Crystal  System  Method  Remark  ΔE_rxn per molecule (vs uncoated surface + gas, negative if favourable) [eV]
clean Al(111)  ordered monolayer of the thiol C10H5F17S (R-SH → RS* + ½ H2, R = 1H,1H,2H,2H-perfluorodecyl), 2.42 molecules per nm², 1 per cell  r²SCAN+rVV10 on rev-vdW-DF2 geometries  not checked against measurements; a thicker slab binds a little more weakly  -1.96